Relaxed structures from a DFT study of the aqueous cleavage of the Sc-O bond of ScF2(H2O)-OSc(OH)2(H2O) (a cluster model of Sc2O3) by acid hydrolysis with H3O⁺; 3 further explicit waters, hydrolysis

They can include metastable forms and fragments. Learned potentials proposed many of the starting structures.

The reactants' complex (2 F, 15 H, 9 O and 2 Sc atoms, charge +1, singlet), relaxed in B3LYP-D4 in a continuum of water:
28
pbc="F F F"
O -0.596 1.43 1.371
Sc -1.068 -0.369 0.629
O 0.22 -1.481 1.707
O -1.913 -2.199 -0.417
O 0.148 -0.142 -1.018
Sc 2.223 0.333 -1.129
O -2.844 0.528 -0.433
F 2.564 -0.954 -2.54
F 4.053 0.961 -0.897
O 2.455 -1.02 0.547
O 1.801 1.831 -2.732
O -2.672 -0.839 2.123
O 1.636 2.008 0.206
H -0.681 1.664 2.306
H 0.077 -2.429 1.838
H -2.509 -2.783 0.079
H -1.288 -2.783 -0.875
H -3.197 0.101 -1.231
H -2.839 1.481 -0.617
H -0.254 -0.302 -1.884
H 1.599 -1.252 1.068
H 3.158 -0.86 1.194
H 1.322 2.639 -2.486
H 1.417 1.538 -3.574
H -3.473 -0.292 2.16
H -2.415 -1.006 3.044
H 2.297 2.347 0.828
H 0.779 1.852 0.734
